Compound	System	Functional	Remark	Calculated Δ(EC − EV) on doping for the host-like band edges [eV]
cubic BN (F-43m) with Mg on 6.25% of the B sites (5.3×10²¹ cm⁻³)	periodic array of neutral dopants, at the undoped r2SCAN lattice, no spin-orbit coupling	TASK on r2SCAN geometries	the same calculation in HSE06 missed its lab check	-0.218
α-Ga2O3 (R-3c) with Sn on 3.12% of the Ga sites (1.3×10²¹ cm⁻³)	periodic array of neutral dopants, at the undoped r2SCAN lattice, no spin-orbit coupling	TASK on r2SCAN geometries	the same calculation in HSE06 missed its lab check	-0.111
GaAlAs2 (P-4m2) containing 1.4×10²¹ Cd atoms/cm³ in place of 12.5% of the Ga atoms	ordered alloy, periodic array of neutral dopants, at the undoped r2SCAN lattice, no spin-orbit coupling	HSE06 on r2SCAN geometries	this method missed its lab check	0.010
Si3Ge (space group P-4m2) in which N replaces 1.04% of the Si atoms (3.8×10²⁰ cm⁻³)	ordered alloy, periodic array of neutral dopants, site beside 4 Si, at the undoped r2SCAN lattice, site symmetry m, no spin-orbit coupling	LAK on r2SCAN geometries	not checked against measurements; another form is close in energy, and other methods may prefer it; other states lie between the host-like edges	0.012